Computed values

According to r²SCAN, Si substituting for C in Hf3Zr2CN4 (space group I4mm) (1 in 5) has a substitution energy of 4.2 eV. According to PBEsol, the point defect Na(Sn) in LiNbO3-type ZnSnO₃ (space group No. 161) (1 in every 8 substituted) has a substitution energy of 5.8 eV. According to r²SCAN, the point defect Pt(Ag) in MgAg₂In (space group No. 225) (1 in every 16 substituted) has a substitution energy of -1.5 eV. At the HSE06 level, the point defect As(Te) (next to 3 Hf) in a sheet of Hf₃SnSe₆Te₂ (1 in every 6 substituted) (remark: doubtful: it includes the strain energy of another functional's geometry) shows a substitution energy of 1.3 eV.